m-hafnia, La–W defect pair (LaHf–WHf), charge -1, spin 1, about C1 symmetry, nucleus: O with 2 Hf at 2.05 to 2.09 Å and 1 W at 2.08 Å, 2.08 Å from the atom with the most spin by PBEsol on HSE06 geometries => isotropic ¹⁷O hyperfine coupling a 2.94 MHz, axial ¹⁷O hyperfine coupling b (A∥ = a + 2b) -2.48 MHz, quadrupole coupling eQVzz/h of ¹⁷O -2.87 MHz, net spin on the atom (in its Voronoi cell) 0.085 electrons